Computed values

Be4NaP3 (R-3m, #166) was studied in DFT-r2SCAN, where its computed direct gap Eg,dir equals 2.385 eV. Within HSE06+D3, Cl (Cmce, #64) (pressure: 3 GPa) is found to have a computed direct gap Eg,dir of 4.262 eV. Within HSE06+D3(BJ), Hf5SSe9 (P3m1) is found to have a computed direct gap Eg,dir of 2.047 eV. Within GW (G₀W₀@PBEsol), cubic Hf3N4 (I-43d) (+3% biaxial strain in the (110) plane, other dimensions held) is found to have a computed direct gap Eg,dir of 1.730 eV. When unstrained Hf3N4 (cubic (c-Hf3N4), I-43d) is measured, the band gap is 1.8 eV.